{"compound": "amorphous GaZnO_x (Ga/Zn = 2/1)", "system": "O atom (bonded to 2 Ga and 1 Zn; 3.77 Å from the defect) at interstitial H (charge -1; as a hydroxyl; nearest metals Zn at 2.3 Å, Ga at 2.4 Å, Ga at 2.5 Å, Zn at 2.6 Å and Ga at 3.3 Å)", "method": "HSE06 on r2SCAN geometries", "remark": "such values missed their lab check; a learned potential made the glass; it may ionize in a larger cell; metals trap two of the electrons", "¹⁷O quadrupole coupling C_Q (eQV_zz/h) [MHz]": 5.18}